{"formula": "Rh₃NiV₄", "sg": "Amm2", "xc": "PET-OMat-S (machine-learned potential)", "energy relative to the composition-weighted average of VRh and VNi in their Cmmm forms [meV per atom]": 6.522}
{"formula": "RhNi₇V₈", "sg": "Imm2", "xc": "PET-OMat-S (machine-learned potential)", "remark": "doubtful: the cell and its end members may not have kept one structure", "energy relative to the composition-weighted average of VRh and VNi in their Cmmm forms [meV per atom]": 4.466}